Task: estimate the r2SCAN meta-GGA result for defect chalcopyrite magnesium gallium selenide.
Answer: net magnetization 0.00 Bohr magnetons per atom

Task: estimate the r²SCAN+rVV10 result for ZnAl2Te2Se2 (C2).
Answer: net magnetization 0.00 Bohr magnetons per atom

Task: estimate the r²SCAN+rVV10 result for HfO8Pb3 (No. 3).
Answer: net magnetization 0.00 Bohr magnetons per atom

Task: estimate the optB86b-vdW result for B2S3 (P-62c).
Answer: net magnetization 0.00 Bohr magnetons per atom

Task: estimate the r²SCAN+rVV10 result for I4Nb4Se9 (No. 129).
Answer: net magnetization 0.00 Bohr magnetons per atom

Q: What does r²SCAN+rVV10 give for Cd14SnTe16 (No. 121)?
A: The net magnetization is 0.00 Bohr magnetons per atom.

Q: What does r2SCAN meta-GGA give for CoO12Ta3Ti2 (No. 35)?
A: The net magnetization is 0.00 Bohr magnetons per atom.

Q: What does r²SCANh give for BaO4Sn3 (No. 190)?
A: The net magnetization is 0.00 Bohr magnetons per atom.